Q: What does r2SCAN give for an O atom (bonded to 2 Ga and 2 Zn; to 1 Ga and 2 Zn without the defect; 2.33 Å from the defect) at an O vacancy holding one H (charge +1; as H on metal; the missing O was bonded to 2 Ga and 2 Zn; nearest metals Zn at 1.6 Å, Zn at 2.2 Å, Ga at 2.3 Å, Ga at 2.6 Å and Ga at 3.5 Å) in amorphous InGaZnO<sub>4</sub> cooled from the melt at 3 K/ps (remark: such values missed their lab check; a learned potential made the glass)?
A: The oxygen-17 quadrupolar coupling C_Q is -1.28 MHz and the EFG tensor asymmetry is 0.47.